TaSiC2 [P63mc], [1-100] axis strained by +4.5%, remaining dimensions unchanged by TPSS → electronic density of states near the Fermi level (within about 0.2 eV) 0.353 states/eV per atom
ordered Ba0.5Sr0.5O [P4/mmm], at 6 gigapascals by PBEsol (remark: without LO-TO splitting) → maximum zone-center phonon frequency (no LO-TO splitting) 319 cm-1
FeTi2As2O10 [P21/c] by PBE+U → net magnetic moment μ 0.27 μB/atom
ZrTaC2 [P4/mmm] by LDA → mean atomic volume 11.5 Å³/atom
SrPbHf2O6 [Pmm2] by PBEsol → ρ 8.935 g cm⁻³, average nearest-neighbor distance 2.135 Å, unit-cell parameter a 4.097 Å, b-axis length 5.795 Å, lattice constant c 5.853 Å, average distance from the Pb site to its first coordination shell 2.402 Å
TiTaSi2 [Pm], at 2.5 GPa by PBEsol → electronic density of states near the Fermi level (within about 0.4 eV) 0.531 states/eV per atom
cubic VC, at 5 gigapascals by optB88-vdW → electronic density of states near the Fermi level (within about 0.2 eV) 0.573 states/eV per atom, average v_F 4.581 10⁵ m/s
Sc2FeRh5B2 [P4/mbm] by PBE → formation energy per atom -0.72 eV per atom
Ta2WMoAl12 [Pmmm], shear strain of +4.5% between the [001] and [010] directions by PBEsol (remark: doubtful) → electronic density of states near the Fermi level (within about 0.4 eV) 0.375 states/eV per atom
Na5Cd2As3 [I4/mmm] by PET-OMat-S (machine-learned potential) → formation energy per atom -0.34 eV per atom
InGaAl2N4 [I-4], under uniaxial strain of +2.4% in the [100] direction by optB86b-vdW → mean atomic volume 12.0 Å³/atom
LaFeSc2O6 [I-42m] by PBE (remark: not the ground state) → largest atomic spin magnetic moment 4.110 μ_B
BeTeO4 [I-4], shear strain of +5.4% between the [100] and [001] directions by r2SCAN → average nearest-neighbor distance 1.654 Å, shortest center-to-vertex distance in the Te coordination polyhedron 1.815 Å, distance from Te to its farthest first-shell neighbor 1.817 Å
CaF2 [Pnma], under uniaxial strain of -2% in the [010] direction by PBEsol → directionally averaged hole effective mass (harmonic mean) 2.132 m_0, total energy per atom referenced to zero strain 1.769 meV atom⁻¹, uniaxial normal stress (compression negative) -2.029 GPa
RbKCa2F6 [Fm-3m] by SevenNet-l3i5 (machine-learned potential) → formation energy per atom -3.50 eV per atom
cubic diamond (C) by PBE → calculated lowest direct band-gap energy E_dir 5.594 eV [measured: smallest direct gap = 7.3 eV (diamond, 298 K)]
NaLaTi2O6 [P4/mmm], +2% biaxial strain in the (110) plane by PBE → total energy per atom referenced to zero strain 9.262 meV atom⁻¹, mean in-plane normal stress in the tension-positive convention 6.316 GPa
NiAl [R-3m], +1.6% biaxial strain in the (0001) plane by PBEsol → electronic density of states near the Fermi level (within about 0.2 eV) 0.402 states/eV per atom, average v_F 6.401 10⁵ m/s
Si2CSn [Pmm2], at 10 gigapascals by PBE → mean atomic volume 16.4 Å³/atom
GeSiO4 [P-6m2] by PBE (remark: doubtful) → directionally averaged hole effective mass (harmonic mean) 1.898 m_0
In2GaSb3 [Imm2], under uniaxial strain of -0.8% in the [010] direction by PBEsol → mean atomic volume 32.2 Å³/atom
Sr2BiNbO6 [I4/m], at 7.5 GPa by PBEsol → calculated bandgap energy 1.98 eV
ZrSiC2 [R3m] by rSCAN → directionally averaged hole effective mass (harmonic mean) 0.777 m_0
Y5LuTa2O14 [C2/m] by SevenNet-l3i5 (machine-learned potential) → mean atomic volume 13.4 Å³/atom